DFT results

| Crystal | Space group | Case | Method | Remark | Result |
|---|---|---|---|---|---|
| orthorhombic Hf3CoGe2 | Pnma, No. 62 | - | OFR2 | - | density of states within about 0.4 eV of the Fermi energy 0.618 states/eV per atom |
| Cr3C2 | Cmcm | - | BEEF-vdW | - | density of states within about 0.4 eV of the Fermi energy 0.798 states/eV per atom |
| tetragonal SrAg2GaSn | I4mm, No. 107 | neutral Ga-on-Ag antisite (Ga_Ag), 25 atoms/cell | BEEF-vdW | - | density of states within about 0.4 eV of the Fermi energy 0.395 states/eV per atom |
| cubic Ca4Ir | Pm-3m, No. 221 | substitutional Fe impurity at the Ir site (Fe_Ir), site fraction 1/8 | HSE | - | density of states within about 0.4 eV of the Fermi energy 0.522 states/eV per atom; near-EF spin polarization -0.06 %; highest spin moment of any atom 3.079 μB |
| AgCu2Al5 | Cm | - | r²SCAN | - | density of states within about 0.4 eV of the Fermi energy 0.274 states/eV per atom |
| CaCuO2 | P4/mmm | Fe substituting for Ca, 1 in 8 | r²SCAN | - | density of states within about 0.4 eV of the Fermi energy 0.218 states/eV per atom; near-EF spin polarization -9.29 %; total spin magnetic moment of the cell 4.75 μB; highest spin moment of any atom 4.007 μB |
| tetragonal ScPd9Ag2 | P4/mmm, No. 123 | neutral Sc-on-Pd antisite (Sc_Pd) (site 3 of 4), 24 atoms/cell | OFR2 | - | density of states within about 0.4 eV of the Fermi energy 0.702 states/eV per atom |
| cubic NbRhNi4 | F-43m, No. 216 | - | mBEEF | - | density of states within about 0.4 eV of the Fermi energy 1.011 states/eV per atom |
| hexagonal Hf3Ti7Ga3Sb3 | P-62m, No. 189 | neutral Sb-on-Hf antisite (Sb_Hf), 32 atoms/cell | HSE | - | density of states within about 0.4 eV of the Fermi energy 0.541 states/eV per atom |
| trigonal Y3GeTe2 | P-3m1, No. 164 | neutral Te-on-Ge antisite (Te_Ge), 24 atoms/cell | HSE12 | - | density of states within about 0.4 eV of the Fermi energy 0.326 states/eV per atom |
| monoclinic Hf3Pd4Ge2Si2 | C2/m, No. 12 | - | SCAN+rVV10 | - | density of states within about 0.4 eV of the Fermi energy 0.298 states/eV per atom |
| tetragonal Mn2Cu2N | P4/mmm, No. 123 | - | MS1 | - | density of states within about 0.4 eV of the Fermi energy 0.410 states/eV per atom; near-EF spin polarization -13.79 %; highest spin moment of any atom 4.026 μB |
| trigonal MgZr6Bi2 | P31m, No. 157 | - | DFT-LDA | - | density of states within about 0.4 eV of the Fermi energy 0.887 states/eV per atom |
| L12 Fe3Ge | - | substitutional Re impurity at the Fe site (Re_Fe), 4.17% Re-doped | r²SCAN | - | density of states within about 0.4 eV of the Fermi energy 0.472 states/eV per atom; near-EF spin polarization -11.42 %; total spin magnetic moment of the cell 59.88 μB; highest spin moment of any atom 2.800 μB |
| tetragonal TaW3Mo2 | P4/mmm, No. 123 | - | HSE | - | density of states within about 0.4 eV of the Fermi energy 0.357 states/eV per atom |
| trigonal FeCoAl | P3m1, No. 156 | neutral Fe-on-Co antisite (Fe_Co) (8-fold site), 36 atoms/cell | GGA-PBEsol | - | density of states within about 0.4 eV of the Fermi energy 0.760 states/eV per atom; near-EF spin polarization 4.84 %; total spin magnetic moment of the cell 27.32 μB; highest spin moment of any atom 2.531 μB |
| rhombohedral SrTa3O6 | R3m, No. 160 | substitutional W impurity at the Ta site (W_Ta), site fraction 1/15 | vdW-DF-cx | - | density of states within about 0.4 eV of the Fermi energy 0.390 states/eV per atom |
| orthorhombic Y2RuIr3Si4 | C222, No. 21 | substitutional Al impurity at the Si site (Al_Si) (site 2 of 3), site fraction 1/12 | r2SCAN+SOC | - | density of states within about 0.4 eV of the Fermi energy 0.460 states/eV per atom |
| tetragonal HfCo2B2 | I4/mmm, No. 139 | - | r²SCAN | - | density of states within about 0.4 eV of the Fermi energy 0.391 states/eV per atom |
| MoNi4 | I4/m | - | HISS | - | density of states within about 0.4 eV of the Fermi energy 0.521 states/eV per atom |
| Ag2V3S6Se | P-62m | - | r2SCAN+rVV10 | - | density of states within about 0.4 eV of the Fermi energy 0.450 states/eV per atom |
| tetragonal Sc5In2Al | I4/mmm, No. 139 | - | GGA-PBEsol | - | density of states within about 0.4 eV of the Fermi energy 1.186 states/eV per atom |
| TaNiCuZn | F-43m | Au substituting for Zn, 1 in 8 | optB88-vdW | - | density of states within about 0.4 eV of the Fermi energy 0.494 states/eV per atom |
| tetragonal Sr2PdIn2Sn4 | I4/mmm, No. 139 | substitutional Ba impurity at the Sr site (Ba_Sr), site fraction 1/8 | BEEF-vdW | - | density of states within about 0.4 eV of the Fermi energy 0.489 states/eV per atom |
| orthorhombic Ba2Pd4Sn3Bi | C222, No. 21 | - | mBEEF | - | density of states within about 0.4 eV of the Fermi energy 0.482 states/eV per atom |
| hexagonal Ti6Ga2C | P-62m, No. 189 | - | BEEF-vdW | - | density of states within about 0.4 eV of the Fermi energy 0.925 states/eV per atom |
| CrFeAs | P-62m | Ni substituting for Cr, 1 in 9 | HSE | not the ground state | density of states within about 0.4 eV of the Fermi energy 0.233 states/eV per atom; near-EF spin polarization -6.58 %; total spin magnetic moment of the cell 43.22 μB; highest spin moment of any atom 3.201 μB |
| orthorhombic Ta3NbCo12 | Cmmm, No. 65 | - | DFT-LDA | - | density of states within about 0.4 eV of the Fermi energy 1.126 states/eV per atom |
| orthorhombic BaPd5Au7 | Imm2, No. 44 | substitutional Pt impurity at the Pd site (Pt_Pd) (next to 7 Au and 3 Pd), 10% Pt-doped | HSE | - | density of states within about 0.4 eV of the Fermi energy 0.310 states/eV per atom |
| orthorhombic Ca6As3O2 | Fmmm, No. 69 | - | HSE | - | density of states within about 0.4 eV of the Fermi energy 0.441 states/eV per atom |
| hexagonal LaFe3Ge2 | P63/mmc, No. 194 | substitutional Ga impurity at the Ge site (Ga_Ge), site fraction 1/12 | HSE | - | density of states within about 0.4 eV of the Fermi energy 0.423 states/eV per atom; near-EF spin polarization -18.69 %; total spin magnetic moment of the cell 44.36 μB; highest spin moment of any atom 2.965 μB |
| L21 NbCo2Al | - | substitutional Si impurity at the Al site (Si_Al), site fraction 1/8 | r²SCAN | - | density of states within about 0.4 eV of the Fermi energy 0.199 states/eV per atom; near-EF spin polarization 94.17 %; total spin magnetic moment of the cell 17 μB; highest spin moment of any atom 1.238 μB |